Calculated properties

With r²SCAN+rVV10 with PBEsol's Born charges and ε∞, we obtain for the anatase polymorph of TiO<sub>2</sub> with substitution of 1 Ti by Y and 1 O by Cl in every 16 formula units (lowest arrangement found, stress-free, space group Pm, the ideal anatase cell's axes a ≤ b, single domain at 0 K and fixed strain) (remark: this method missed its lab check; the cell is polar, so this may be a frozen ferroelectric's response) an isotropic average of the static dielectric tensor of 50.1, a static ε<sub>r</sub> (E ∥ a) of 44.7, an ε<sub>b</sub>(0) of 78.2 and a total (ionic + electronic) dielectric constant in the c direction of 27.4.
With r²SCAN+rVV10, we obtain for Sc/W co-doped tetragonal HfO<sub>2</sub> (P42/nmc) with 6.25% Sc and 3.12% W on the cation sites (zero pressure, one Hf<sub>29</sub>Sc<sub>2</sub>WO<sub>64</sub> SQS) (remark: this method missed its lab check; linear only in small fields; functionals disagree widely) a one third of the trace of the static dielectric tensor at fixed strain of 65.1, a lowest principal low-frequency permittivity at constant strain, electronic plus ionic of 18.3, an intermediate principal static dielectric constant at constant strain of 78.0 and a largest principal static relative permittivity ε^S of 98.8.
Calculations on a rutile TiO<sub>2</sub> supercell (16 formula units) containing 2 interstitial H plus 1 Be substituting for Ti (minimum-energy configuration among those tried, relaxed to σ = 0, SG P1, ideal rutile axes a ≤ b, one domain, 0 K, constant strain) with LDA (remark: the same calculation in r2SCAN+rVV10 missed its lab check; the rutile cell is partly reconstructed; the rutile cell can't hold a distortion that may lower it; the cell is polar, so this may be a frozen ferroelectric's response; undoped rutile TiO2 comes out much too soft) yield an isotropic average of the static dielectric tensor of 113, a static ε<sub>r</sub> (E ∥ a) of 81.3, an ε<sub>b</sub>(0) of 92.4 and a total (ionic + electronic) dielectric constant in the c direction of 167.
Calculations on tetragonal (P42/nmc) ZrO2 with La on 6.25% of the cation sites, Al on 6.25% of the cation sites and compensating vacancies on 3.12% of the O sites (stress-free, one quasi-random Zr28La2Al2O62 cell) with PBEsol (remark: the same calculation in r2SCAN+rVV10 missed its lab check; the tetragonal cell is distorted, and is tetragonal only on average) yield a one third of the trace of the static dielectric tensor at fixed strain of 29.4, a lowest principal low-frequency permittivity at constant strain, electronic plus ionic of 25.3, an intermediate principal static dielectric constant at constant strain of 30.7 and a largest principal static relative permittivity ε^S of 32.1.
Calculations on Al/W co-doped tetragonal Hf<sub>0.5</sub>Zr<sub>0.5</sub>O<sub>2</sub> (P42/nmc) with 12.5% Al and 6.25% W on the cation sites (zero pressure, one Hf<sub>13</sub>Zr<sub>13</sub>Al<sub>4</sub>W<sub>2</sub>O<sub>64</sub> SQS) with LDA (remark: the same calculation in r2SCAN+rVV10 missed its lab check; the tetragonal cell is distorted, and is tetragonal only on average) yield a one third of the trace of the static dielectric tensor at fixed strain of 29.6, a lowest principal low-frequency permittivity at constant strain, electronic plus ionic of 19.9, an intermediate principal static dielectric constant at constant strain of 29.6 and a largest principal static relative permittivity ε^S of 39.3.
Calculations on monoclinic (P21/c) Hf0.5Zr0.5O2 with Y on 6.25% of the cation sites and Ta on 6.25% of the cation sites (clamped to the polar phase's (001) plane at +2% biaxial strain, in its own lowest orientation, one quasi-random Hf14Zr14Y2Ta2O64 cell) with LDA (remark: not checked against measurements) yield a one third of the trace of the static dielectric tensor at fixed strain of 18.7, a clamped static ε<sub>⊥</sub> with the long axis and the twofold axis in-plane of 21.5, an average ion-clamped dielectric constant ε<sub>∞</sub> of 5.13, a lowest principal low-frequency permittivity at constant strain, electronic plus ionic of 15.6, an intermediate principal static dielectric constant at constant strain of 19.1 and a largest principal static relative permittivity ε^S of 21.5.
With PBEsol, we obtain for perovskite-type CaTiO<sub>3</sub> co-doped on the Ti sublattice with 1 Al and 1 Nb per 8 formula units (lowest arrangement found, stress-free, space group P-1, pseudocubic axes a ≤ b ≤ c, single domain at 0 K and fixed strain) (remark: the same calculation in r2SCAN+rVV10 missed its lab check; a very soft mode makes the permittivity uncertain along one axis; functionals disagree over twofold along one direction; r2SCAN+rVV10 overestimates undoped CaTiO3's permittivity) an isotropic average of the static dielectric tensor of 327, a static ε<sub>r</sub> (E ∥ a) of 252, an ε<sub>b</sub>(0) of 327 and a total (ionic + electronic) dielectric constant in the c direction of 402.
Calculations on polar orthorhombic (Pca21) HfO<sub>2</sub> with Gd on 6.25% of the cation sites and compensating vacancies on 1.56% of the O sites ((001) film, 0% biaxial strain, one Hf<sub>30</sub>Gd<sub>2</sub>O<sub>63</sub> SQS) with r2SCAN (remark: not checked against measurements) yield a one third of the trace of the static dielectric tensor at fixed strain of 21.9, a static dielectric constant perpendicular to the film plane at constant strain of 23.0, an average ion-clamped dielectric constant ε<sub>∞</sub> of 4.66, a low-frequency dielectric constant along [100], the long axis, at constant strain of 19.3, a κ along b (static, fixed strain) of 23.4 and an ε<sub>33</sub>^S (static, polar axis c) of 23.0.
With r2SCAN, we obtain for polar orthorhombic (Pca21) Hf<sub>0.5</sub>Zr<sub>0.5</sub>O<sub>2</sub> with Er on 6.25% of the cation sites and compensating vacancies on 1.56% of the O sites ((001) film, 0% biaxial strain, one Hf<sub>15</sub>Zr<sub>15</sub>Er<sub>2</sub>O<sub>63</sub> SQS) (remark: not checked against measurements) a one third of the trace of the static dielectric tensor at fixed strain of 23.5, a static dielectric constant perpendicular to the film plane at constant strain of 25.2, an average ion-clamped dielectric constant ε<sub>∞</sub> of 4.80, a low-frequency dielectric constant along [100], the long axis, at constant strain of 20.3, a κ along b (static, fixed strain) of 24.9 and an ε<sub>33</sub>^S (static, polar axis c) of 25.2.
With r²SCAN+rVV10, we obtain for polar orthorhombic (Pca21) ZrO<sub>2</sub> with Er on 6.25% of the cation sites and compensating vacancies on 1.56% of the O sites ((111) film, +2% biaxial strain, one Zr<sub>30</sub>Er<sub>2</sub>O<sub>63</sub> SQS) (remark: not checked against measurements) a one third of the trace of the static dielectric tensor at fixed strain of 29.1, a static dielectric constant perpendicular to the film plane at constant strain of 28.1, an average ion-clamped dielectric constant ε<sub>∞</sub> of 4.96, a low-frequency dielectric constant along [100], the long axis, at constant strain of 22.3, a κ along b (static, fixed strain) of 30.0 and an ε<sub>33</sub>^S (static, polar axis c) of 35.0.
With LDA, we obtain for monoclinic (P21/c) HfO2 with Sn on 6.25% of the cation sites (stress-free, one quasi-random Hf30Sn2O64 cell) a one third of the trace of the static dielectric tensor at fixed strain of 17.3, a lowest principal low-frequency permittivity at constant strain, electronic plus ionic of 14.2, an intermediate principal static dielectric constant at constant strain of 17.9 and a largest principal static relative permittivity ε^S of 19.8.
Calculations on monoclinic P21/c Hf<sub>0.5</sub>Zr<sub>0.5</sub>O<sub>2</sub> with 3.12% cation-site Ba doping and 1.56% of O sites vacant for charge compensation (zero pressure, one Zr<sub>16</sub>Hf<sub>15</sub>BaO<sub>63</sub> SQS) with r2SCAN yield a one third of the trace of the static dielectric tensor at fixed strain of 19.3, a lowest principal low-frequency permittivity at constant strain, electronic plus ionic of 16.0, an intermediate principal static dielectric constant at constant strain of 20.6 and a largest principal static relative permittivity ε^S of 21.3.
Calculations on P21/c ZrO<sub>2</sub> with 3.12% of the cations replaced by Ge (zero pressure, one Zr<sub>31</sub>GeO<sub>64</sub> SQS) with r2SCAN yield a one third of the trace of the static dielectric tensor at fixed strain of 20.1, a lowest principal low-frequency permittivity at constant strain, electronic plus ionic of 16.9, an intermediate principal static dielectric constant at constant strain of 20.7 and a largest principal static relative permittivity ε^S of 22.8.
With LDA, we obtain for rutile-structured TiO<sub>2</sub> with Ti-site co-substitution of 1 Zn and 2 Ta per 8-f.u. supercell (lowest arrangement found, stress-free, space group Immm, the ideal rutile cell's axes a ≤ b, single domain at 0 K and fixed strain) (remark: the same calculation in r2SCAN+rVV10 missed its lab check; functionals disagree on whether it's polar; undoped rutile TiO2 comes out much too soft) an isotropic average of the static dielectric tensor of 272, a static ε<sub>r</sub> (E ∥ a) of 347, an ε<sub>b</sub>(0) of 347 and a total (ionic + electronic) dielectric constant in the c direction of 122.
Calculations on the tetragonal (P42/nmc) phase of ZrO<sub>2</sub> doped with Sr on 3.12% of cation sites, with 1.56% of the O sites vacant for charge compensation (zero pressure, one Zr<sub>31</sub>SrO<sub>63</sub> SQS) with r2SCAN (remark: the same calculation in r2SCAN+rVV10 missed its lab check; functionals disagree widely) yield a one third of the trace of the static dielectric tensor at fixed strain of 66.1, a lowest principal low-frequency permittivity at constant strain, electronic plus ionic of 24.2, an intermediate principal static dielectric constant at constant strain of 86.3 and a largest principal static relative permittivity ε^S of 87.8.
With PBEsol, we obtain for a rutile cell of 8 TiO<sub>2</sub> formula units with 2 Ti replaced with Sc and 1 O atom removed (coherent (101) epitaxy on SnO<sub>2</sub>, most stable of the configurations tested, P1, ideal rutile setting, single-domain state at 0 K, strain held fixed) (remark: the same calculation in r2SCAN+rVV10 missed its lab check; undoped rutile TiO2 comes out much too soft) an isotropic average of the static dielectric tensor of 65.3, a through-thickness static relative permittivity of 44.0, a static ε<sub>r</sub> (E ∥ a) of 75.2, an ε<sub>b</sub>(0) of 75.5 and a total (ionic + electronic) dielectric constant in the c direction of 45.1.
With PBEsol, we obtain for monoclinic P21/c HfO<sub>2</sub> with 6.25% cation-site Sc doping and 1.56% of O sites vacant for charge compensation (Hf<sub>30</sub>Sc<sub>2</sub>O<sub>63</sub> SQS supercell, one configuration, matched to the polar phase's (001) plane at -1% biaxial strain, own lowest-energy orientation) (remark: not checked against measurements) a one third of the trace of the static dielectric tensor at fixed strain of 17.5, an ε<sub>⊥</sub> at constant strain (long axis ∥ film normal, twofold axis in the film plane) of 15.2, an average ion-clamped dielectric constant ε<sub>∞</sub> of 4.95, a lowest principal low-frequency permittivity at constant strain, electronic plus ionic of 14.8, an intermediate principal static dielectric constant at constant strain of 18.5 and a largest principal static relative permittivity ε^S of 19.3.
With r2SCAN, we obtain for La,Ti-codoped m-ZrO<sub>2</sub> (P21/c), 12.5% La and 6.25% Ti per cation site, compensating V_O on 3.12% of O sites (zero pressure, one Zr<sub>26</sub>La<sub>4</sub>Ti<sub>2</sub>O<sub>62</sub> SQS) a one third of the trace of the static dielectric tensor at fixed strain of 23.7, a lowest principal low-frequency permittivity at constant strain, electronic plus ionic of 19.3, an intermediate principal static dielectric constant at constant strain of 25.2 and a largest principal static relative permittivity ε^S of 26.6.
With LDA, we obtain for monoclinic P21/c Hf<sub>0.5</sub>Zr<sub>0.5</sub>O<sub>2</sub> with 6.25% cation-site Mg doping and 3.12% of O sites vacant for charge compensation (Hf<sub>15</sub>Zr<sub>15</sub>Mg<sub>2</sub>O<sub>62</sub> SQS supercell, one configuration, matched to the polar phase's (001) plane at +2% biaxial strain, own lowest-energy orientation) (remark: not checked against measurements) a one third of the trace of the static dielectric tensor at fixed strain of 17.6, a clamped static ε<sub>⊥</sub> with the long axis and the twofold axis in-plane of 19.3, an average ion-clamped dielectric constant ε<sub>∞</sub> of 4.97, a lowest principal low-frequency permittivity at constant strain, electronic plus ionic of 15.4, an intermediate principal static dielectric constant at constant strain of 18.1 and a largest principal static relative permittivity ε^S of 19.3.
Calculations on Si-doped tetragonal ZrO<sub>2</sub> (P42/nmc) with 12.5% of the cation sites substituted (zero pressure, one Zr<sub>28</sub>Si<sub>4</sub>O<sub>64</sub> SQS) with LDA (remark: the same calculation in r2SCAN+rVV10 missed its lab check; the tetragonal cell is distorted, and is tetragonal only on average) yield a one third of the trace of the static dielectric tensor at fixed strain of 27.3, a lowest principal low-frequency permittivity at constant strain, electronic plus ionic of 19.6, an intermediate principal static dielectric constant at constant strain of 30.1 and a largest principal static relative permittivity ε^S of 32.2.
Calculations on monoclinic P21/c HfO<sub>2</sub> with 12.5% cation-site Sc doping and 3.12% of O sites vacant for charge compensation (Hf<sub>28</sub>Sc<sub>4</sub>O<sub>62</sub> SQS supercell, one configuration, matched to the polar phase's (111) plane at +2% biaxial strain, own lowest-energy orientation) with PBEsol (remark: not checked against measurements) yield a one third of the trace of the static dielectric tensor at fixed strain of 18.9, a strain-clamped static relative permittivity normal to the film, long axis at about 55° and twofold axis at about 55° to the normal, which lies in the obtuse angle of 20.1, an average ion-clamped dielectric constant ε<sub>∞</sub> of 5.02, a lowest principal low-frequency permittivity at constant strain, electronic plus ionic of 16.1, an intermediate principal static dielectric constant at constant strain of 20.3 and a largest principal static relative permittivity ε^S of 20.3.
With r2SCAN, we obtain for HfO<sub>2</sub> in space group Pca2₁ (No. 29) ((001)-oriented film, -1% biaxial strain) (remark: not checked against measurements) a one third of the trace of the static dielectric tensor at fixed strain of 20.7, a static dielectric constant perpendicular to the film plane at constant strain of 21.3, an average ion-clamped dielectric constant ε<sub>∞</sub> of 4.72, a low-frequency dielectric constant along [100], the long axis, at constant strain of 18.5, a κ along b (static, fixed strain) of 22.3 and an ε<sub>33</sub>^S (static, polar axis c) of 21.3.
Calculations on monoclinic (P21/c) Hf0.5Zr0.5O2 (clamped to the polar phase's (101) plane at +3% biaxial strain, in its own lowest orientation, one quasi-random Hf16Zr16O64 cell) with LDA (remark: not checked against measurements) yield a one third of the trace of the static dielectric tensor at fixed strain of 18.7, a static permittivity normal to the film (at fixed strain, with its long axis at about 45° to the film's normal, its twofold axis in the film's plane and the normal within its obtuse angle) of 19.9, an average ion-clamped dielectric constant ε<sub>∞</sub> of 5.27, a lowest principal low-frequency permittivity at constant strain, electronic plus ionic of 15.8, an intermediate principal static dielectric constant at constant strain of 19.0 and a largest principal static relative permittivity ε^S of 21.2.
Calculations on monoclinic (P21/c) HfO2 with Ti on 6.25% of the cation sites (clamped to the polar phase's (111) plane at -1% biaxial strain, in its own lowest orientation, one quasi-random Hf30Ti2O64 cell) with r²SCAN+rVV10 (remark: not checked against measurements; the monoclinic phase is strongly distorted) yield a one third of the trace of the static dielectric tensor at fixed strain of 22.6, a low-frequency clamped dielectric constant normal to the film, long axis at about 55° and twofold axis at about 55° to the normal, normal within its acute angle of 20.3, an average ion-clamped dielectric constant ε<sub>∞</sub> of 4.66, a lowest principal low-frequency permittivity at constant strain, electronic plus ionic of 15.4, an intermediate principal static dielectric constant at constant strain of 22.0 and a largest principal static relative permittivity ε^S of 30.3.